Calculated properties

Li2TeCl6 (No. 162); r2SCAN+rVV10; volumetric mass density 2.84 g cm⁻³; energy above the lowest-energy combination of other phases 8 meV/atom; cohesion energy 2.88 eV per atom
Bi6Al5IrTe6O36(10-11) (No. 150); DFT (r2SCAN) (remark: may be polar); E_surf 1.10 J m⁻²
Ti2MoTc2Co (No. 164); DFT (r2SCAN); bulk modulus K 220 GPa
ordered BeGeAs1.5P0.5(20-1) (No. 5); DFT (r2SCAN); E_surf 1.02 J m⁻²